First-principles data

1. Sn_Mo in a-MoN, unweighted average over sites: DFT (r2SCAN) (remark: not checked against measurements; a learned potential made the glass; other atoms move most in some hops; sites were chosen for an easy hop of the host's atom) ΔE‡ for the hop into a neighboring Mo vacancy 0.50 eV
2. α-cristobalite SiO2(101) surface with 4.9 single silanol groups per nm², C atom (in C7H17HfN2O2; bonded to H and 2 O) of the adsorbed product of the step O-Hf(NEtMe)3* + HCOOH → O-Hf(NEtMe)2(O2CH)* + HNEtMe (earlier: Hf(NEtMe)4 binds at O-H and loses NEtMe as HNEtMe), surface coverage 0.61 nm⁻²: r²SCAN+rVV10 (remark: the product may have lower forms) interatomic distance between bonded C and H atoms 1.10 angstrom, shortest C–O bond length 1.26 angstrom, longest C-O bond distance 1.27 angstrom, height relative to the topmost heavy atom of the surface before adsorption 2.3 angstrom
3. gaseous Hf(OMe)3(OSiMe3), name: trimethoxo(trimethylsiloxo)hafnium: ωB97M-V//ωB97X-D3(BJ) (remark: not checked against measurements) vertical IP 9.70 eV, adiabatic ionization potential 8.83 eV
4. otherwise passivated Si(001)-(2×1):Cl surface, reaction I* + H* → HI(g) (recombinative desorption) at the two atoms of one dimer (Ge-I and Ge-H), computational cell spanning 2.36 nm^2: r²SCAN+rVV10 TS bond length of the new I-H bond 1.67 angstrom, TS bond length of the scissile Ge-H bond 2.60 angstrom, TS bond length of the scissile Ge-I bond 2.82 angstrom
5. α-aluminum oxide, complex formed by a Ge-on-Al substitution and a Zn-on-Al substitution (Ge_Al–Zn_Al), net charge 0 e: DFT (r2SCAN) avg. Bader charge (3 O sites, 1.5 Å from defect center) -1.52 e, avg. Bader charge (3 O sites, 2.7 Å from defect center) -1.59 e, avg. Bader charge (2 Al sites, 2.8 Å from defect center) 2.53 e, avg. Bader charge (3 O sites, 2.9 Å from defect center) -1.55 e, avg. Bader charge (3 Al sites, 3.0 Å from defect center) 2.52 e, avg. Bader charge (2 O sites, 4.6 Å from defect center) -1.68 e
6. amorphous In-Ga oxide (In:Ga = 1:5), O atom (bonded to 1 In and 3 Ga; 3.92 Å from the defect) at an O vacancy holding one H (charge -1; as H on metal; the missing O was bonded to 1 In and 2 Ga; nearest metals Ga at 1.7 Å, In at 1.9 Å, Ga at 2.1 Å, Ga at 3.1 Å and Ga at 3.6 Å): DFT (r2SCAN) (remark: such values missed their lab check; a learned potential made the glass; metals trap two of the electrons, and in HSE06 such forms are almost never as stable as charge +1) ¹⁷O quadrupolar coupling constant C_Q -2.30 MHz, EFG tensor asymmetry 0.17
7. clean GaN(0001) with N adatoms, strained by −1.5% in its plane, reaction 2 N (adatoms) → N2(g) (desorption of a group V dimer) at two adatoms in neighbouring hollows (bare N and bare N), not counting the cost of moving one adatom there from the 2×2 pattern, 1.02 nm² cell: transition-state theory on rev-vdW-DF2//r²SCAN+rVV10 (remark: not checked against measurements; a spin crossing wasn't calculated; a structure isn't fully relaxed; its electronic state is in doubt; the forward barrier counts from a state in which a bond has already changed; the path was followed in a higher electronic state) lg(k/s⁻¹), intermediate → TS, at 700 °C -0.2, lg(k/s⁻¹), intermediate → TS, at 900 °C 2.2, lg(k/s⁻¹), intermediate → TS, at 1100 °C 4.0
8. single F adatom on 1L-WS2: r²SCAN+rVV10 shortest distance to an S atom at the transition state of the lowest-barrier hop 2.53 angstrom, adatom height at the transition state of the easiest hop, relative to the clean surface's outermost atom 1.85 angstrom, Bader charge at the saddle point for the most favorable hop -0.54 e, magnitude of the Hirshfeld atomic spin population N↑ − N↓ of the adatom at the easiest hop's saddle point 0.35 Bohr magnetons